HfNi12Zn3 [Im-3m] by r2SCAN, for the best-conducting or the mean polarisation (remark: above a zero of ε1 at 0.48 eV that is too damped to count) => lowest plasmon energy ħω_p (highest-conductivity or averaged polarization) 11.17 eV
Ca2PrRh [#62] by r2SCAN, for the best-conducting or the mean polarisation (remark: above a zero of ε1 at 0.91 eV that is too damped to count) => lowest plasmon energy ħω_p (highest-conductivity or averaged polarization) 10.55 eV